DFT results

## Langmuir–Hinshelwood step between Ir(hfac)* and H* forming Ir* and Hhfac* on Ir(100), Hhfac: hexafluoroacetylacetone (enol), hfac: hexafluoroacetylacetonate
harmonic transition-state theory on rev-vdW-DF2 results
remark: this method missed its lab check on barriers; only an estimate, as no saddle converged
log10 of the forward rate constant in s⁻¹ (200 °C, per site at unit coverages): 1.1
log10 of the forward rate constant in s⁻¹ (300 °C, per site at unit coverages): 3.3
log10 of the forward rate constant in s⁻¹ (400 °C, per site at unit coverages): 4.9
log10 of the backward rate constant in s⁻¹ (300 °C, per site at unit coverages): 4.2

## reaction Ru(tmm)(CO)3* → Ru(CH2C(CH)CH2)(CO)3* + H* on Ru(10-15) precovered with 8.9 O per nm², 1.69 nm² cell, tmm: trimethylenemethane
harmonic transition-state theory on rev-vdW-DF2 results
remark: this method missed its lab check on clean surfaces' barriers; the layer rearranges into a higher form than its reference, and a lower one may exist; an adsorbed state may be short-lived; the layer has a lower arrangement that the search missed; the search may have missed a lower arrangement of the layer; the barrier may be too low, as DFT didn't follow the whole path; may be too fast, as any rise to the separated fragments isn't counted
log10 of the forward rate constant in s⁻¹ (200 °C): 0.6
log10 of the forward rate constant in s⁻¹ (300 °C): 2.8
log10 of the forward rate constant in s⁻¹ (400 °C): 4.4

## the reaction CH3CO* → CH3* + CO* on Rh(100)
harmonic transition-state theory on RPBE//rev-vdW-DF2 results
log10 of the forward rate constant in s⁻¹ (200 °C): 2.1
log10 of the forward rate constant in s⁻¹ (300 °C): 4.1
log10 of the forward rate constant in s⁻¹ (400 °C): 5.5
log10 of the backward rate constant in s⁻¹ (300 °C, per site at unit coverages): -0.7

## ALD surface step MoCl4* + B* → MoCl3* + BCl* on Mo(321) with 16.2 nm⁻² of preadsorbed B, 1.11 nm² cell
harmonic transition-state theory on r²SCAN+rVV10//rev-vdW-DF2 results
remark: the same calculation in rev-vdW-DF2 missed its lab check on clean surfaces' barriers; a pose with a barely broken bond is lower; an adsorbed state may be short-lived; it may split as it lands; the search may have missed a lower arrangement of the layer; only an estimate, as no saddle converged; may be too fast, as any rise to the separated fragments isn't counted
log10 of the forward rate constant in s⁻¹ (200 °C, per site at unit coverages): 11.9
log10 of the forward rate constant in s⁻¹ (300 °C, per site at unit coverages): 12.1
log10 of the forward rate constant in s⁻¹ (400 °C, per site at unit coverages): 12.3